{"formula": "monoclinic AuIn3", "sg": "C2/m", "xc": "PBEsol", "volume [Å³/atom]": 23.6}
{"formula": "trigonal ordered ZnSe0.5S0.5", "sg": "P3m1", "case": "P3m1-type order, 25% pairs of dissimilar atoms", "xc": "PBEsol", "volume [Å³/atom]": 20.8}
{"formula": "hexagonal ZrSe2", "sg": "P63/mmc", "xc": "LDA", "volume [Å³/atom]": 24.1}
{"formula": "rhombohedral YSc2Ga2N5", "sg": "R3m", "xc": "PBE", "volume [Å³/atom]": 11.4}
{"formula": "monoclinic Co2SnWO7", "sg": "Cm", "xc": "PBE", "net magnetic moment [μB/atom]": 0.55}
{"formula": "orthorhombic CoTiVO4", "sg": "Imma", "xc": "r2SCAN", "largest spin moment on one atom [μB]": 2.530}
{"formula": "monoclinic ScTaCl8", "sg": "P2", "case": "biaxially strained by -1% in the (001) plane", "xc": "HSE06", "theoretical band gap [eV]": 3.17}
{"formula": "CoAl2O4 spinel", "xc": "PBEsol", "largest spin moment on one atom [μB]": 2.437, "expt.": "ordered moment 1.9 μB (spinel, for Co, collinear, along [001])"}